DFT results

At the PBEsol level, Ca3NF3 [Pm-3m, no. 221] shows a volume of 15 Å³ per atom.

At the PET-MAD-S 1.6 (machine-learned potential) level, PbSi3C2Ge2 [Cmm2, no. 35] (-2% [001] uniaxial strain) shows a volume of 17 Å³ per atom.

At the PBEsol level, Ce2AsO2 [I4/mmm, no. 139] shows a volume of 18 Å³ per atom.

According to LDA, PdCo5 [P-6m2] has a volume of 11 Å³ per atom.